Computed values

Nb<sub>2</sub>MoO<sub>8</sub> (P1) was studied in HSE06, where its calculated band-gap energy equals 3.30 eV.
Within HSE06, CsCuZnF6 (P312) is found to have a calculated band-gap energy of 3.78 eV.
Within r²SCAN+U+rVV10, BaFeBr<sub>4</sub> (I4<sub>1</sub>22) is found to have a calculated band-gap energy of 2.88 eV.
Within HSE06, tetragonal HgFeBr₄ (P4̄2c, #112) is found to have a calculated band-gap energy of 2.26 eV.